First-principles data

With r2SCAN0, we obtain for monoclinic Ba₄PI₂Br₃ (Cm) (remark: doubtful: it includes the strain energy of another functional's geometry) an energy of mixing from Ba4PI5 and Ba4PBr5 in the C2/m structure of 11.43 meV/atom. With PBEsol, we obtain for monoclinic Ba₄PI₄Br (C2/m) (remark: doubtful: the cell and its end members may not have kept one structure) an energy of mixing from Ba4PI5 and Ba4PBr5 in the C2/m structure of 10.50 meV/atom.